Simulation summary

| formula | case | theory | remark | weakening of adsorption relative to the clean surface (positive if weaker) [eV] |
|---|---|---|---|---|
| HI adsorbed on Ru(0001) already carrying 7.9 Cl adatoms per square nanometre | slab cell with a surface area of 1.02 nm² | optB88-vdW//rev-vdW-DF2 | the same calculation in rev-vdW-DF2 missed its lab check on clean surfaces; an adsorbed state may be short-lived; it binds differently on the clean surface | 0.52 |
| SiH3SiH2SiH2 adsorbed on Si-terminated CoSi2(111) precovered with 16.1 Si per nm² | 1.12 nm² cell | optB88-vdW//rev-vdW-DF2 | the same calculation in rev-vdW-DF2 missed its lab check on clean surfaces; a pose with a barely broken bond is lower; an adsorbed state may be short-lived | 0.07 |